Calculated properties

Crystal & Space group & Case & Functional & Result \\
\hline
Zr5Rh & Cmcm & (130) surface & r²SCAN & work function 3.68 eV \\
yttrium zirconium nitride Y₃Zr₂N₄ & P3̄m1 & (011̄3) face & r²SCAN & work function 2.47 eV \\
lithium tantalum oxide Li₄TaO₄ & I4/m & - & r²SCAN & G-modulus 43 GPa; Young modulus 111 GPa \\
Co2FeGa & Fm-3m & (210) surface & r²SCAN & work function 4.28 eV \\
CuMn2F9 & P-3m1 & - & r²SCAN+U & bulk modulus 111 GPa \\
sodium rhodium oxide Na₄RhO₄ & I4/m & - & HSE & calculated lowest direct bandgap 2.58 eV; calculated SOC-corrected band gap 2.46 eV \\
yttrium indium nitride Y₄InN₃ & P6₃/mmc & - & r²SCAN & enthalpy of formation -1.60 eV atom⁻¹ \\
titanium molybdenum carbide Ti₄MoC₅ & I4/m & - & r²SCAN & density 5.71 g/cm³; cohesion energy 7.07 eV atom⁻¹; N(E_F) 0.28 per eV per atom \\